Simulation summary

crystal  space group  theory  remark  ΔHf [eV/atom]
Cd6Si2N  Fm-3m  HSE06  doubtful: it includes the strain energy of another functional's geometry  0.5
tetragonal BaGa₃Al₄  #123  PBEsol  -  -0.2